Calculated properties

Compound  Case  Functional  Remark  Energy of the N-enriched interface relative to the stoichiometric one (N2 reservoir at 0 K, no corrections) [eV per N added]
zero-bias junction of w-AlN(0001) with Ti-terminated TiN(111) on both sides  8 cation planes thick, rock-salt TiN strained to fit the film, abrupt single-domain model, with 2/3 N added for each outermost cation at its top interface, polarized away from the top interface  spin-polarized r2SCAN+rVV10 on geometries relaxed without spin  not checked against measurements; an electrode reconstructed; includes any change in the interface's reconstruction  -0.24